According to HSE06, C17H18N2O (space group P-1) has a calculated least direct gap of 3.56 eV and a calculated band gap with spin-orbit coupling of 3.56 eV. According to r2SCAN, YZrRu4 (space group F-43m) (remark: metallic, and in good metals electrons carry most of the heat) has a bulk over shear modulus of 3.86, a longitudinal sound speed of 5.38 km/s, a transverse sound speed of 2.36 km/s, a mean sound speed of 2.67 km/s, a Debye temperature of 309 K and a minimum lattice thermal conductivity of 0.85 W/(m K). According to r2SCAN, the Pd-Pt-In compound PdPtIn (space group P2$_1$/m) has a mean interband ε2 from 800 to 2500 nm of 19. According to r2SCAN, CsSeO$_2$Cl (space group P2$_1$/m) has a distance to the next valence band of 0.00 eV. According to r2SCAN, the lanthanum zinc germanide LaZnGe (space group P6$_3$/mmc) (remark: metallic, and in good metals electrons carry most of the heat) has a bulk over shear modulus of 1.33, a longitudinal sound speed of 4.84 km/s, a transverse sound speed of 2.97 km/s, a mean sound speed of 3.28 km/s, a Debye temperature of 342 K and a minimum lattice thermal conductivity of 0.74 W/(m K). According to r2SCAN, the cobalt nitride Co$_8$N (space group Fm$\bar{3}$m) has a nearest neighbours (Co–N) of 1.88 Å and a nearest neighbours (Co–Co) of 2.42 Å. At the r2SCAN level, Zr3MnGa3Ge2 (space group P-62m) shows a mean Bader charge (Zr) of 1.38 e, a mean Bader charge (Mn) of -0.48 e, a mean Bader charge (Ga) of -0.24 e and a mean Bader charge (Ge) of -1.47 e. According to r2SCAN, MoCr4Ru (space group F-43m) has a volume of 12.5 Å³/atom.